First-principles data

the gas-phase reaction PtF4 → PtF3 + F was studied in a collision-limit estimate on ωB97M(2)//PBE0-D3(BJ) (remark: not checked against measurements; spin-orbit coupling is treated only roughly), where its log10 of the upper limit to the high-pressure-limit rate constant (s⁻¹) at 200 °C equals -12.8, its log10 of the upper limit to the high-pressure-limit rate constant (s⁻¹) at 300 °C equals -7.5 and its log10 of the upper limit to the high-pressure-limit rate constant (s⁻¹) at 400 °C equals -3.8.
Within RPBE//rev-vdW-DF2, adsorbed CHCC on Si/Ti-terminated Ti5Si3(0001) (remark: the same calculation in rev-vdW-DF2 missed its lab check; its magnetic state may differ from rev-vdW-DF2's; the program warned about an electronic state) is found to have an energy of formation from CH4(g) and H2(g) of 3.83 eV.
Within r2SCAN+rVV10, an antiparallel bilayer of PtS2 on H-MoTe2 in AbA CbA stacking (sites lettered from the bottom, anions in capitals, strained to a common lattice) (remark: not checked against measurements) is found to have an absolute K-point VBM position (referenced to the vacuum above) of -5.376 eV, a contribution of layer 1 from the bottom to the valence band maximum of 99 %, a contribution of layer 2 from the bottom to the valence band maximum of 1 %, an energy of the conduction band bottom at 0.50 of the Γ-to-M distance, measured from the vacuum level above of -4.646 eV, a contribution of layer 1 from the bottom to the conduction band minimum of 10 % and a contribution of layer 2 from the bottom to the conduction band minimum of 90 %.
Within HSE06+rVV10 on r2SCAN+rVV10 geometries, 1T-PtS2 monolayer, free-standing, with one top-side S point vacancy and one Ta atom (remark: not checked against measurements; may not be converged; a trap on the path costs more to leave; from below, a trap on the path costs more to leave; assumes that the spin changes freely) is found to have a through-layer migration barrier for an atom landing on the upper face, relative to its landing site of 3.75 eV and a bottom-to-top penetration barrier (E_b) from the as-landed adsorbed state of 0.13 eV.
Within CCSD(T)//ωB97X-D3(BJ), dissociative electron capture by gaseous AlCl3(NH3) to form atomic chlorine and AlCl2(NH3)⁻ (a loose cluster of fragments) (remark: not checked against measurements) is found to have an E_th (thermochemical, 0 K) of 3.96 eV.
An O atom (bonded to 2 In and 1 Ga at 1.84 to 2.16 Å) in In-Ga-Zn oxide (amorphous, 3:1:1 metal atomic ratio) (defect-free, quenched sample 4) was studied in DFT (r2SCAN) (remark: such values missed their lab check; a learned potential made the glass), where its ¹⁷O quadrupole coupling constant (C_Q) equals 4.79 MHz and its quadrupolar asymmetry equals 0.61.
Within ωB97M-V//r2SCAN+rVV10 with a CCSD(T) cluster correction, the reaction SiH2(g) + CH3* → CH2(SiH3)* (insertion in a surface bond) at a surface Si atom on otherwise hydrogen-covered 4H-SiC(0001) (a neighbouring Si bears H, 0.98 nm² cell) (remark: not checked against measurements; a structure isn't fully relaxed) is found to have a ΔE_ads before reaction (negative if bound) of -0.23 eV and a reaction energy from separated reactants to product of -2.34 eV.
Within RPBE//rev-vdW-DF2, the MoHF5/Mo(110) adsorption system (remark: the same calculation in rev-vdW-DF2 missed its lab check; some starts fell apart, so it may be short-lived) is found to have an E_f [reference phases: Mo(s), HF(g), H2(g)] of -2.97 eV.
H2 adsorbed on Ru(0001) precovered with 1.3 cymene per nm² (1.59 nm² cell, cymene: p-cymene) was studied in r2SCAN+rVV10//rev-vdW-DF2 (remark: the same calculation in rev-vdW-DF2 missed its lab check on clean surfaces; an adsorbed state may be short-lived; it may split as it lands; the clean surface's cell may differ in width), where its change in adsorption energy relative to the clean surface (positive = weaker binding) equals 0.11 eV.
Sc(C2H4)Br2* → ScBr2* + C2H4* on Al/Sc-terminated Al3Sc(111) was studied in rev-vdW-DF2 (remark: this method puts whole depositions too far uphill), where its reaction energy for separately adsorbed reactants and products equals 0.03 eV.
A vacancy of Si in zinc-blende SiGe (F-43m) (an ordered alloy, net spin 3 μB at charge -1 and 2 μB at charge -2) was studied in DD-r2SCAN + one-dimensional multiphonon theory with HSE06 coupling (remark: the spin is unsure; the carrier changes its orbital on the way; from an extrapolated curve; such values missed their lab check badly, and real capture can be far faster), where its direct MPE electron capture cross section at 300 K (initial charge -1) equals 2.3e-16 cm².
A complex of C incorporated on the Si sublattice and interstitial O in quartz (silica) (P3_221, no. 154) (charge +1, spin 1/2, about C1 symmetry) was studied in hybrid DFT (HSE06), where its N↑ − N↓ summed over all C atoms equals 0.00 electrons, its N↑ − N↓ summed over all O atoms equals 1.00 electrons and its N↑ − N↓ summed over all Si atoms equals 0.00 electrons.
Within PBE0-D3(BJ), the gas-phase reaction TiEt4 + HF → TiEt3F + C2H6 (remark: not checked against measurements) is found to have a ΔH_rxn at 298 K of -230.9 kJ/mol and a molar reaction entropy Δ_rS_m at 298 K and 1 bar of -7 J/(mol K).
Within LAK on r2SCAN geometries, an In atom (neighbours O at 2.08, 2.11, 2.19, 2.20, 2.34 and 2.35 Å; nearest metal In at 3.12 Å; 6.65 Å from the defect) at an O vacancy holding one H (charge 0; as H on metal; the missing O was bonded to 4 In; nearest metals In at 2.0 Å, In at 2.2 Å, In at 2.2 Å, In at 2.7 Å and Zn at 3.6 Å) in In-Zn-O in the amorphous phase (In:Zn at. ratio 2:1) (remark: not checked against measurements; a learned potential made the glass; it may ionize in a larger cell; the isotropic part lacks core polarization; this form is never the stable one in HSE06) is found to have an isotropic hyperfine interaction with the indium-115 nucleus of 89.0 MHz, a principal ¹¹⁵In hyperfine coupling constant of least magnitude of 86.0 MHz, a principal hyperfine parameter A_ii of ¹¹⁵In (second largest in magnitude) of 86.0 MHz and a largest-magnitude principal value of the ¹¹⁵In hyperfine tensor of 94.0 MHz.
gaseous SnClI3 (name: chlorotriiodotin) was studied in PBE0-D3(BJ)//ωB97X-D3(BJ) (remark: not checked against measurements), where its first vertical ionization energy equals 9.39 eV, its adiabatic ionisation potential (AIP) equals 9.23 eV and its electron affinity (adiabatic) equals 2.82 eV.
Within PBEsol (partly with r2SCAN force constants) + T-matrix and Boltzmann transport, Y incorporated on the Ga sublattice in gallium phosphide (neutral) (remark: the same calculation in r2SCAN missed its lab check; from a small supercell, whose images affect the defect strongly) is found to have a lattice heat conductivity for 1 × 10¹⁷ defects per cubic centimetre at 300 K of 95.5 W/(m·K), a κ_ph (T = 300 K, n_def = 1 × 10¹⁸ cm⁻³) of 86.4 W/(m·K), a phonon thermal conductivity at 300 K and a defect density of 1 × 10¹⁹ cm⁻³ of 59.8 W/(m·K), a κ_ph (T = 300 K, N_def = 1 × 10²⁰ cm⁻³) of 30.3 W/(m·K) and a lattice thermal conductivity at 300 K for a defect concentration of 1 × 10²¹ cm⁻³ of 12.6 W/(m·K).
Within PBE0-D3(BJ)//ωB97X-D3(BJ), the gas-phase electron-impact dissociative ionization e + InClI → InI⁺ + Cl + 2e (remark: not checked against measurements) is found to have an E_th (thermochemical, 0 K) of 10.79 eV.
Within rev-vdW-DF2//r2SCAN+rVV10, the reaction O-[C6H11]* + MoO2Cl2 → O-MoOCl2(O[C6H11])* at a full inhibitor layer of 3-hexyne (bound by hexyne + H* → C6H11*; 2.7 per nm²), less one molecule per cell, on a-TiO2 slab with 4.1 surface OH per nm² (1.46 nm² cell) (remark: not checked against measurements; one patch of a glass that a learned potential made) is found to have a reaction energy from the separated reactants to the adsorbed products of -0.87 eV.
gaseous BCl3(OMe2)⁻ (doublet, in loosely held pieces, anion of: trichloro(dimethyl ether)boron) was studied in ωB97X-D3(BJ), where its zero point energy (ZPE) equals 2.207 eV.
Within DD-RSH-CAM, Au at an interstitial site in corundum (alumina) (remark: a lower state may be missing; spin-orbit coupling matters here, and is left out; the carriers may be the host's own; less sure for a partly filled d or f shell; the host's gap may be too wide; the guest may have taken a host atom's site; this method missed its lab check) is found to have a trap level E_t − E_v (+4/+3) of 2.06 eV, a trap depth E_c − E_t (+4/+3) of 7.92 eV, a trap level E_t − E_v (+3/+2) of 3.35 eV, a trap depth E_c − E_t (+3/+2) of 6.63 eV, a trap level E_t − E_v (+2/+1) of 4.06 eV and a trap depth E_c − E_t (+2/+1) of 5.92 eV.
An O atom (bonded to 1 In, 1 Ga and 1 Zn; to 1 In, 1 Ga and 2 Zn without the defect; 3.21 Å from the defect) at an O vacancy holding two H (charge +2; as one H on metal and a hydroxyl; the missing O was bonded to 3 In and 1 Zn; nearest metals In at 1.8 Å, Zn at 2.0 Å, In at 2.4 Å, In at 2.6 Å and Ga at 3.5 Å) in InGaZnO4 in the amorphous state was studied in LAK on r2SCAN geometries (remark: such values missed their lab check; a learned potential made the glass; includes a lasting rearrangement of the glass; the sign means little, as η is near 1), where its ¹⁷O quadrupole coupling constant (C_Q) equals 3.78 MHz.
the NO adlayer on the Si-terminated HfSi(210) surface (b < c < a) (1.07 nm² cell) was studied in r2SCAN+rVV10//rev-vdW-DF2 (remark: not checked against measurements; at best metastable in rev-vdW-DF2; lies above a mixture of thinner and denser layers in rev-vdW-DF2; may be too high, as it was run without spin), where its E_ads per adsorbate at 6.5 nm⁻² (average, negative = bound) equals -2.78 eV.
Within ωB97M-V//r2SCAN+rVV10, the reaction N-H* + Ge2H6 → N-GeH2(GeH3)* + H2 on amorphous Si2N2O with 1.7 NH2, 3.4 OH and 3.4 NH per nm² (1.18 nm² cell) (remark: not checked against measurements; its edge-sharing tetrahedra may be unusually reactive; one patch of a glass that a learned potential made; the slab has a lower form) is found to have a reaction energy from the separated reactants to the adsorbed products of -0.05 eV and a reaction energy between isolated reactants and isolated products of -0.05 eV.
Within transition-state theory on r2SCAN+rVV10, the reaction Mo(CO)6 → MoC6O6(NH2)* (in which the surface's Si-N bond parts, with what it took from the surface in brackets) at a full inhibitor layer of acetic acid (bound by AcOH + NH2* → C2H3O2* + NH3; 4.3 per nm²) on amorphous Si3N4 with 4.3×10¹⁴ cm⁻² NH2 and 4.3×10¹⁴ cm⁻² NH (1.16 nm² cell, gas at 10 Pa) (remark: not checked against measurements; its edge-sharing tetrahedra may be unusually reactive; one patch of a glass that a learned potential made; the slab has a lower form; with estimated vibrations) is found to have a log₁₀ of the net reaction rate per surface site (s⁻¹) at 150 °C, side reactions ignored of -13.4, a log₁₀ of the net reaction rate per surface site (s⁻¹) at 250 °C, side reactions ignored of -10.9 and a log₁₀ of the net reaction rate per surface site (s⁻¹) at 350 °C, side reactions ignored of -9.3.